| Formula | Space group | Theory | Enthalpy of formation [eV/atom] |
|---|---|---|---|
| orthorhombic IrOSc3 | Cmcm, no. 63 | r²SCAN | -1.78 |
| monoclinic Ge3PRh4 | Pm, no. 6 | r²SCAN | -0.63 |
| cubic NiSeSn | P2_13, no. 198 | r²SCAN | -0.35 |
| triclinic Nb2NiO6 | P1, no. 1 | r²SCAN+U | -2.59 |
| monoclinic S6TaU2 | P2_1/c, no. 14 | r²SCAN | -1.59 |
| Sc10Ge3Bi3 | P-62m | r²SCAN | -0.77 |
| RhAuZn | P63/mmc | r²SCAN | -0.20 |
| orthorhombic AuCuGa | Ama2, no. 40 | r²SCAN | -0.10 |